Simulation summary

According to DFT-r2SCAN, Cs4CdPb3Br12 [#229] ((001) in-plane biaxial strain of +2.4%, no out-of-plane cell relaxation) has a mean electron mass of 0.31 m_e.

At the DFT-PBE level, Ga3PAs2 [#8] shows a mean electron mass of 0.04 m_e.

According to DFT-PBEsol, CsAg2Cl3 [Cmcm] has a mean electron mass of 0.43 m_e.

According to DFT (LDA), SnGe3Se4 [Pm] (remark: doubtful: the gap is so narrow that the bands may be inverted) has a mean electron mass of 0.17 m_e.